Simulation summary

cubic LaPd7 [Fm-3m] / r2SCAN / number of 5d electrons per lanthanum atom in filled states: 2.2 / lanthanum 5d band centre (filled states only, Fermi level at zero): -3.20 eV / number of 4f electrons per lanthanum atom in filled states: 0.3 / lanthanum 4f band centre (filled states only, Fermi level at zero): -2.26 eV / number of 4d electrons per palladium atom in filled states: 9.3 / palladium 4d band centre (filled states only, Fermi level at zero): -2.33 eV
tetragonal Y2Co2Zn [P4/mbm] / r2SCAN / number of 4d electrons per yttrium atom in filled states: 2.3 / yttrium 4d band centre (filled states only, Fermi level at zero): -2.07 eV / number of 3d electrons per cobalt atom in filled states: 7.9 / cobalt 3d band centre (filled states only, Fermi level at zero): -2.06 eV / number of 3d electrons per zinc atom in filled states: 9.9 / zinc 3d band centre (filled states only, Fermi level at zero): -7.13 eV
trigonal Ta3VCr7Al [P3m1] / r2SCAN / number of 3p electrons per aluminum atom in filled states: 2.4 / aluminum 3p band centre (filled states only, Fermi level at zero): -3.09 eV
monoclinic Tl2TeO2F4 [C2/m] / r2SCAN+rVV10 / number of 5p electrons per tellurium atom in filled states: 1.2 / occupied Te 5p band center relative to the valence band maximum: -6.13 eV / number of 2p electrons per oxygen atom in filled states: 4.9 / occupied O 2p band center relative to the valence band maximum: -1.82 eV / number of 2p electrons per fluorine atom in filled states: 5.6 / occupied F 2p band center relative to the valence band maximum: -4.33 eV
monoclinic Sc6ZnP2Se3 [C2/m] / r2SCAN / number of 3d electrons per scandium atom in filled states: 1.9 / scandium 3d band centre (filled states only, Fermi level at zero): -2.68 eV / number of 3d electrons per zinc atom in filled states: 9.9 / zinc 3d band centre (filled states only, Fermi level at zero): -7.28 eV / number of 3p electrons per phosphorus atom in filled states: 4.1 / phosphorus 3p band centre (filled states only, Fermi level at zero): -3.37 eV
yttrium scandium gallium garnet (YSGG) / r2SCAN / number of 4d electrons per yttrium atom in filled states: 1.1 / occupied Y 4d band center relative to the valence band maximum: -2.29 eV / number of 3d electrons per scandium atom in filled states: 1.2 / occupied Sc 3d band center relative to the valence band maximum: -2.21 eV / number of 4s electrons per gallium atom in filled states: 0.5 / occupied Ga 4s band center relative to the valence band maximum: -5.02 eV
orthorhombic Ca3Cu2In9 [Immm] / r2SCAN / number of 3d electrons per copper atom in filled states: 9.8 / copper 3d band centre (filled states only, Fermi level at zero): -3.13 eV / number of 5s electrons per indium atom in filled states: 1.2 / indium 5s band centre (filled states only, Fermi level at zero): -5.96 eV / number of 5p electrons per indium atom in filled states: 2.4 / indium 5p band centre (filled states only, Fermi level at zero): -3.01 eV
orthorhombic MoPt2Ge2Si [Pmc2_1] / r2SCAN / number of 4p electrons per germanium atom in filled states: 2.7 / germanium 4p band centre (filled states only, Fermi level at zero): -4.46 eV / number of 3p electrons per silicon atom in filled states: 2.6 / silicon 3p band centre (filled states only, Fermi level at zero): -4.42 eV
trigonal RbCaPuCl6 [P-31c] / r2SCAN+U / number of 4p electrons per rubidium atom in filled states: 6.0 / occupied Rb 4p band center relative to the valence band maximum: -9.93 eV / number of 6d electrons per plutonium atom in filled states: 1.8 / number of 5f electrons per plutonium atom in filled states: 5.2 / occupied Pu 5f band center relative to the valence band maximum: -0.55 eV / number of 3p electrons per chlorine atom in filled states: 5.6
orthorhombic FeCo14Ni [Amm2] / r2SCAN / number of 3d electrons per iron atom in filled states: 6.7 / iron 3d band centre (filled states only, Fermi level at zero): -3.18 eV / number of 3d electrons per cobalt atom in filled states: 7.8 / cobalt 3d band centre (filled states only, Fermi level at zero): -2.80 eV / number of 3d electrons per nickel atom in filled states: 8.8 / nickel 3d band centre (filled states only, Fermi level at zero): -2.48 eV
LiSr2CeTe4 [P2/m] / r2SCAN+rVV10 / number of 5d electrons per cerium atom in filled states: 1.8 / number of 4f electrons per cerium atom in filled states: 1.2 / occupied Ce 4f band center relative to the valence band maximum: -0.16 eV / number of 5s electrons per tellurium atom in filled states: 1.8 / occupied Te 5s band center relative to the valence band maximum: -10.41 eV / number of 5p electrons per tellurium atom in filled states: 5.1
hexagonal BaSrGa2Si2 [P6_3/mmc] / r2SCAN / number of 3p electrons per silicon atom in filled states: 3.3 / silicon 3p band centre (filled states only, Fermi level at zero): -3.05 eV
triclinic RbCaFe2I8 [P1] / r2SCAN+U+rVV10 / number of 4p electrons per rubidium atom in filled states: 6.0 / occupied Rb 4p band center relative to the valence band maximum: -10.64 eV / number of 3d electrons per iron atom in filled states: 6.2 / occupied Fe 3d band center relative to the valence band maximum: -4.87 eV / number of 5p electrons per iodine atom in filled states: 5.5 / occupied I 5p band center relative to the valence band maximum: -1.79 eV
monoclinic magnesium perchlorate (Mg(ClO4)2) [P2_1/c] / r2SCAN / number of 3p electrons per chlorine atom in filled states: 1.4 / occupied Cl 3p band center relative to the valence band maximum: -7.44 eV / number of 2p electrons per oxygen atom in filled states: 4.7 / occupied O 2p band center relative to the valence band maximum: -2.85 eV
triclinic C16H28Cl6MnN4 [P-1] / r2SCAN+rVV10 / number of 2p electrons per nitrogen atom in filled states: 3.7 / occupied N 2p band center relative to the valence band maximum: -8.72 eV / number of 1s electrons per hydrogen atom in filled states: 0.6 / occupied H 1s band center relative to the valence band maximum: -6.99 eV / number of 3d electrons per manganese atom in filled states: 5.2 / occupied Mn 3d band center relative to the valence band maximum: -2.00 eV
triclinic Li2Ba2Pb7(P4O13)2(P2O7)2 [P-1] / r2SCAN / number of 5p electrons per barium atom in filled states: 6.0 / occupied Ba 5p band center relative to the valence band maximum: -10.09 eV / number of 6s electrons per lead atom in filled states: 1.9 / occupied Pb 6s band center relative to the valence band maximum: -4.83 eV / number of 6p electrons per lead atom in filled states: 0.8 / occupied Pb 6p band center relative to the valence band maximum: -3.54 eV
monoclinic Li3Ni2OsO6 [C2/m] / r2SCAN+U / number of 3d electrons per nickel atom in filled states: 8.2 / occupied Ni 3d band center relative to the valence band maximum: -3.12 eV / number of 5d electrons per osmium atom in filled states: 5.3 / occupied Os 5d band center relative to the valence band maximum: -4.29 eV / number of 2p electrons per oxygen atom in filled states: 5.1 / occupied O 2p band center relative to the valence band maximum: -3.67 eV
orthorhombic La2ScHfPt2 [Ibam] / r2SCAN / number of 5d electrons per hafnium atom in filled states: 2.9 / hafnium 5d band centre (filled states only, Fermi level at zero): -2.47 eV / number of 5d electrons per platinum atom in filled states: 8.8 / platinum 5d band centre (filled states only, Fermi level at zero): -3.85 eV
orthorhombic NiCu14Au [Amm2] / r2SCAN / number of 3d electrons per nickel atom in filled states: 9.0 / nickel 3d band centre (filled states only, Fermi level at zero): -1.32 eV / number of 3d electrons per copper atom in filled states: 9.8 / copper 3d band centre (filled states only, Fermi level at zero): -2.90 eV / number of 5d electrons per gold atom in filled states: 9.7 / gold 5d band centre (filled states only, Fermi level at zero): -5.47 eV
monoclinic Sr2YWO6 [C2/m] / r2SCAN+U / number of 4d electrons per yttrium atom in filled states: 1.3 / occupied Y 4d band center relative to the valence band maximum: -4.61 eV / number of 5d electrons per tungsten atom in filled states: 3.2 / occupied W 5d band center relative to the valence band maximum: -5.30 eV / number of 2p electrons per oxygen atom in filled states: 5.1 / occupied O 2p band center relative to the valence band maximum: -4.09 eV
SrMn3O6 [Cc] / r2SCAN+U / number of 3d electrons per manganese atom in filled states: 4.9 / occupied Mn 3d band center relative to the valence band maximum: -4.03 eV / number of 2p electrons per oxygen atom in filled states: 5.1 / occupied O 2p band center relative to the valence band maximum: -3.35 eV
cubic Ra6PuO8 [Fm-3m] / r2SCAN+U / number of 6d electrons per plutonium atom in filled states: 1.6 / occupied Pu 6d band center relative to the valence band maximum: -2.76 eV / number of 5f electrons per plutonium atom in filled states: 4.8 / occupied Pu 5f band center relative to the valence band maximum: -1.18 eV / number of 2p electrons per oxygen atom in filled states: 5.3 / occupied O 2p band center relative to the valence band maximum: -2.02 eV
Cs3SbSe4 [Pnma] / r2SCAN+rVV10 / number of 5p electrons per cesium atom in filled states: 6.0 / occupied Cs 5p band center relative to the valence band maximum: -7.63 eV / number of 5s electrons per antimony atom in filled states: 1.4 / occupied Sb 5s band center relative to the valence band maximum: -9.85 eV / number of 5p electrons per antimony atom in filled states: 2.6 / number of 4p electrons per selenium atom in filled states: 4.9
tetragonal VRu4Si3 [P4/mmm] / r2SCAN / number of 3d electrons per vanadium atom in filled states: 3.8 / vanadium 3d band centre (filled states only, Fermi level at zero): -2.59 eV / number of 4d electrons per ruthenium atom in filled states: 7.5 / ruthenium 4d band centre (filled states only, Fermi level at zero): -3.67 eV / number of 3p electrons per silicon atom in filled states: 2.6 / silicon 3p band centre (filled states only, Fermi level at zero): -5.51 eV
tetragonal BaYZn2 [P4/mmm] / r2SCAN / number of 5p electrons per barium atom in filled states: 6.0 / barium 5p band centre (filled states only, Fermi level at zero): -14.12 eV / number of 4d electrons per yttrium atom in filled states: 2.7 / yttrium 4d band centre (filled states only, Fermi level at zero): -1.62 eV / number of 3d electrons per zinc atom in filled states: 10 / zinc 3d band centre (filled states only, Fermi level at zero): -7.18 eV
orthorhombic RhAsTe [Pca2_1] / r2SCAN / number of 5s electrons per tellurium atom in filled states: 1.8 / occupied Te 5s band center relative to the valence band maximum: -11.76 eV / number of 5p electrons per tellurium atom in filled states: 4.0 / occupied Te 5p band center relative to the valence band maximum: -3.62 eV
C15H11Cl2NOS [P-1] / r2SCAN+rVV10 / number of 2p electrons per carbon atom in filled states: 2.7 / occupied C 2p band center relative to the valence band maximum: -5.10 eV / number of 1s electrons per hydrogen atom in filled states: 0.7 / occupied H 1s band center relative to the valence band maximum: -5.94 eV / number of 2p electrons per oxygen atom in filled states: 4.6 / occupied O 2p band center relative to the valence band maximum: -3.47 eV
orthorhombic La12Pd5Sn [Immm] / r2SCAN / number of 5d electrons per lanthanum atom in filled states: 2.1 / lanthanum 5d band centre (filled states only, Fermi level at zero): -1.52 eV / number of 4f electrons per lanthanum atom in filled states: 0.1 / lanthanum 4f band centre (filled states only, Fermi level at zero): -1.69 eV / number of 4d electrons per palladium atom in filled states: 9.1 / palladium 4d band centre (filled states only, Fermi level at zero): -3.64 eV
orthorhombic KNaAsSe3 [Cmcm] / r2SCAN+rVV10 / number of 3p electrons per potassium atom in filled states: 6.0 / potassium 3p band centre (filled states only, Fermi level at zero): -13.68 eV / number of 4s electrons per arsenic atom in filled states: 1.6 / arsenic 4s band centre (filled states only, Fermi level at zero): -11.79 eV / number of 4p electrons per arsenic atom in filled states: 2.9 / number of 4p electrons per selenium atom in filled states: 4.7
triclinic Mn3(SeO3)4 [P-1] / r2SCAN+U+rVV10 / number of 3d electrons per manganese atom in filled states: 5.0 / occupied Mn 3d band center relative to the valence band maximum: -3.48 eV / number of 4p electrons per selenium atom in filled states: 2.1 / occupied Se 4p band center relative to the valence band maximum: -5.75 eV / number of 2p electrons per oxygen atom in filled states: 4.9 / occupied O 2p band center relative to the valence band maximum: -3.84 eV
monoclinic FrK5Cl6 [C2/m] / r2SCAN+rVV10 / number of 3p electrons per potassium atom in filled states: 6.0 / occupied K 3p band center relative to the valence band maximum: -11.02 eV / number of 3p electrons per chlorine atom in filled states: 5.8 / occupied Cl 3p band center relative to the valence band maximum: -0.49 eV
La8CoRu2 [C2/m] / r2SCAN / number of 5d electrons per lanthanum atom in filled states: 2.2 / lanthanum 5d band centre (filled states only, Fermi level at zero): -1.45 eV / number of 4f electrons per lanthanum atom in filled states: 0.2 / lanthanum 4f band centre (filled states only, Fermi level at zero): -1.44 eV / number of 3d electrons per cobalt atom in filled states: 7.9 / cobalt 3d band centre (filled states only, Fermi level at zero): -1.69 eV